Simulation summary

rev-vdW-DF2//r2SCAN+rVV10 gives the reaction O-H* + Hf(NMe2)4 → O-Hf(NMe2)3* + HNMe2 (Hf(NMe2)4 = tetrakis(dimethylamido)hafnium) at a full inhibitor layer of 3-hexyne (bound by hexyne + H* → C6H11*; 2.8 per nm²), less one molecule per cell, on Co native oxide surface model: wurtzite CoO(0001), 5.7 OH/nm², all bridging (simulation cell cross-section 1.40 nm²) (remark: not checked against measurements; this method nearly closes the oxide's gap) an adsorbed-product state energy with respect to the isolated reactants of -1.81 eV.

r2SCAN+rVV10 gives the reaction O-H* + Mn(iPr-amd)2 → O-Mn(iPr-amd)* + HiPr-amd (Mn(iPr-amd)2 = bis(N,N'-diisopropylacetamidinato)manganese) at a full inhibitor layer of (dimethylamino)trimethylsilane (bound by SiMe3(NMe2) + H* → SiC3H9* + C2H7N; 2.8 per nm²) on amorphous SiO2 with 4.1 OH per nm² (1.45 nm² cell) (remark: not checked against measurements; one patch of a glass that a learned potential made; the slab has a lower form) an adsorbed-product state energy with respect to the isolated reactants of 1.10 eV and a ΔE<sub>r</sub> for non-interacting reactants going to non-interacting products of 0.37 eV.

optB88-vdW//r2SCAN+rVV10 predicts that the reaction TiBr4 → TiBr3* + Br* at a full inhibitor layer of (dimethylamino)trimethylsilane (bound by SiMe3(NMe2) → SiC5H14N* + ½ H2; 1.9 per nm²) on bare Ru(0001) (1.57 nm² cell) (remark: not checked against measurements; the inhibitors move aside, over an unknown barrier) has an adsorbed-product state energy with respect to the isolated reactants of -2.43 eV.

ωB97M-V//r2SCAN+rVV10 predicts that the reaction [C6H5O]* + HfCl4 → Cl* + [C6H5O]HfCl3 at a full inhibitor layer of phenol (bound by phenol → C6H5O* + H*; 1.7 per nm²), less one molecule per cell, on a-Si<sub>3</sub>N<sub>4</sub> with 4.3 NH<sub>2</sub>/nm² and 4.3 NH/nm² (simulation cell cross-section 1.16 nm²) (remark: not checked against measurements; its edge-sharing tetrahedra may be unusually reactive; one patch of a glass that a learned potential made; the slab has a lower form) has an adsorbed-product state energy with respect to the isolated reactants of -1.03 eV and a ΔE<sub>r</sub> for non-interacting reactants going to non-interacting products of 0.33 eV.

HSE06-D3(BJ)//r2SCAN+rVV10 gives the reaction Hf(NEtMe)4 → Hf(NEtMe)3* + NEtMe* (Hf(NEtMe)4 = tetrakis(ethylmethylamido)hafnium) on amorphous Al<sub>2</sub>O<sub>3</sub> bearing 7.2 fluorine atoms per square nanometer (simulation cell cross-section 2.22 nm²) (remark: not checked against measurements; one patch of a glass that a learned potential made; the slab has a lower form) a ΔE<sub>r</sub> for forming the adsorbed products from the non-interacting reactants, with the surface annealed of -4.10 eV.

RPBE//r2SCAN+rVV10 gives the reaction HfCp(NMe2)3 → Hf(C5H5)(NMe2)2* + NMe2* (HfCp(NMe2)3 = (cyclopentadienyl)tris(dimethylamido)hafnium) on molybdenum (110) surface with an ordered (2×1) oxygen adlayer in three-fold hollows at half-monolayer coverage (simulation cell cross-section 1.12 nm²) (remark: not checked against measurements) a ΔE<sub>r</sub> for forming the adsorbed products from the non-interacting reactants, with the surface annealed of 0.81 eV.

r2SCAN+rVV10 predicts that the reaction [C4H3S]* + Mo(CO)6 → [C4H3S]Mo(CO)5* + CO at a full inhibitor layer of thiophene (bound by thiophene → C4H3S* + ½ H2; 3.9 per nm²) on TiN(100) (clean surface) (simulation cell cross-section 1.78 nm²) (remark: not checked against measurements; other bonds change too) has an adsorbed-product state energy with respect to the isolated reactants of 0.62 eV and a ΔE<sub>r</sub> for non-interacting reactants going to non-interacting products of 0.47 eV.

optB88-vdW//r2SCAN+rVV10 predicts that the reaction HfCp(NMe2)3 → Hf(C5H5)(NMe2)2* + NMe2* (HfCp(NMe2)3 = (cyclopentadienyl)tris(dimethylamido)hafnium) at a full inhibitor layer of (dimethylamino)dimethyl(octyl)silane (bound by SiMe2(nOct)(NMe2) → SiC11H26N* + CH3*; 1.3 per nm²) on W(110) (clean surface) (simulation cell cross-section 1.48 nm²) (remark: not checked against measurements; the inhibitors move aside, over an unknown barrier) has an adsorbed-product state energy with respect to the isolated reactants of 0.46 eV.

rev-vdW-DF2//r2SCAN+rVV10 gives the reaction AlMe2(OiPr) → C5H12AlO* + H* (by C-H scission; AlMe2(OiPr) = isopropoxodimethylaluminium) on native-oxide model for ruthenium consisting of a disordered RuO<sub>2</sub> layer on Ru(0001) with 3.8 OH per square nanometre (simulation cell cross-section 1.57 nm²) (remark: not checked against measurements; a structure isn't fully relaxed; its electronic state is in doubt; one patch of a glass that a learned potential made; other bonds change too; the reference surface relaxed to a lower form) an adsorbed-product state energy with respect to the isolated reactants of -2.20 eV.

r2SCAN+rVV10 predicts that the reaction Hf(NMe2)4 → C8H23HfN4* + H* (by C-H scission; Hf(NMe2)4 = tetrakis(dimethylamido)hafnium) at a full inhibitor layer of butanethiol (bound by BuSH → C4H9S* + H*; 3.6 per nm²) on bare CoSi2(111), ending in a Si-Co-Si trilayer (1.10 nm² cell) (remark: not checked against measurements; a product has no bond to the surface, and might desorb) has an adsorbed-product state energy with respect to the isolated reactants of 0.70 eV.

HSE06-D3(BJ)//r2SCAN+rVV10 gives the reaction O-H* + HfCp(OMe)3 → O-Hf(C5H5)(OMe)2* + MeOH (HfCp(OMe)3 = (cyclopentadienyl)trimethoxohafnium) at a full inhibitor layer of acetic acid (bound by AcOH + OH* → C2H3O2* + H2O; 6.7 per nm²), less one molecule per cell, on amorphous HfO<sub>2</sub> with 6.7 OH per 100 Å² of surface (simulation cell cross-section 1.19 nm²) (remark: not checked against measurements; a spectator ligand has slipped on or left its metal; one patch of a glass that a learned potential made; other bonds change too) an adsorbed-product state energy with respect to the isolated reactants of -0.36 eV.

HSE06-D3(BJ)//r2SCAN+rVV10 predicts that the reaction O-H* + Ru(EtCp)2 → O-Ru(EtCp)* + EtCpH (Ru(EtCp)2 = bis(ethylcyclopentadienyl)ruthenium) at a full inhibitor layer of butylphosphonic acid (bound by BuPO3H2 + OH* → PC4H10O3* + H2O; 3.4 per nm²), less one molecule per cell, on amorphous MoO3 with 4.1 OH per nm² (a model of molybdenum's native oxide) (1.46 nm² cell) (remark: not checked against measurements; its electronic state is in doubt; one patch of a glass that a learned potential made; the reference layer relaxed to a lower form) has a ΔE<sub>r</sub> for non-interacting reactants going to non-interacting products of 1.20 eV.

optB88-vdW//r2SCAN+rVV10 predicts that the reaction Ru(C6H6)(chd·H)* + H2 → RuH(C6H6)* + chd·H2 on Si(100)-(2×1), with one H on each dimer atom, carrying the product of Si-H* + Ru(C6H6)(chd) → Si-Ru(C6H6)(chd·H)* (1.18 nm² cell) (remark: not checked against measurements; the gaseous product is hardly bound there) has an adsorbed-product state energy with respect to the isolated reactants of 0.27 eV.

r2SCAN+rVV10 predicts that the reaction HfCl4 → HfCl3* + Cl* at a full inhibitor layer of p-toluidine (bound by toluidine → C7H8N* + ½ H2; 4.0 per nm²) on Cu(111) (clean surface) (simulation cell cross-section 1.48 nm²) (remark: not checked against measurements; the inhibitors move aside, over an unknown barrier) has an adsorbed-product state energy with respect to the isolated reactants of -0.14 eV.

rev-vdW-DF2//r2SCAN+rVV10 gives the reaction RuCp2 → Ru(C5H5)* + C5H5* (RuCp2 = bis(cyclopentadienyl)ruthenium) on TiC(100) (clean surface) (simulation cell cross-section 1.21 nm²) (remark: not checked against measurements; the path was followed in a higher electronic state) a ΔE<sub>r</sub> for forming the adsorbed products from the non-interacting reactants, with the surface annealed of -0.53 eV.

RPBE//r2SCAN+rVV10 predicts that the reaction C4H10O3P* + H2O → BuPO3H2 + OH* at a full inhibitor layer of butylphosphonic acid (bound by BuPO3H2 → PC4H10O3* + ½ H2; 5.2 per nm²) on pristine cubic TaN(100), distorted (simulation cell cross-section 1.54 nm²) (remark: r2SCAN+rVV10 missed its lab check on layers' densities and losses; other bonds change too; the ideal slab's distortion is peculiar to this cell; the reference surface relaxed to a lower form) has an adsorbed-product state energy with respect to the isolated reactants of 1.04 eV.

optB88-vdW//r2SCAN+rVV10 gives the reaction Hf(NMe2)4 → Hf(NMe2)3* + NMe2* (Hf(NMe2)4 = tetrakis(dimethylamido)hafnium) at a full inhibitor layer of aniline (bound by aniline → C6H6N* + ½ H2; 3.0 per nm²) on bare Rh(111) (0.99 nm² cell) (remark: not checked against measurements; its electronic state is in doubt; r2SCAN+rVV10's magnetism here may be an artefact; the inhibitors move aside, over an unknown barrier) an adsorbed-product state energy with respect to the isolated reactants of -0.57 eV.

optB88-vdW//r2SCAN+rVV10 predicts that the reaction Ru(dmbd)(CO)3 → Ru(dmbd)(CO)2* + CO* (Ru(dmbd)(CO)3 = tricarbonyl(2,3-dimethylbutadiene)ruthenium) on bare NiAl(110) (0.92 nm² cell) (remark: not checked against measurements) has a ΔE<sub>r</sub> for forming the adsorbed products from the non-interacting reactants, with the surface annealed of -1.97 eV.

optB88-vdW//r2SCAN+rVV10 gives the reaction Hf(NEtMe)4 → Hf(NEtMe)3* + NEtMe* (Hf(NEtMe)4 = tetrakis(ethylmethylamido)hafnium) on clean WC(0001) (W-terminated) (simulation cell cross-section 0.88 nm²) (remark: not checked against measurements) an adsorbed-product state energy with respect to the isolated reactants of -2.87 eV.

optB88-vdW//r2SCAN+rVV10 gives the reaction Ru(C6H6)* + H2 → RuH(C6H6·H)* on hydroxylated monoclinic ZrO2(-111), with 4.5 bridging OH per nm², carrying the product of Ru(C6H6)(chd) → Ru(C6H6)* + chd (1.33 nm² cell) (remark: not checked against measurements; the path runs on past a lower product) an adsorbed-product state energy with respect to the isolated reactants of 0.13 eV.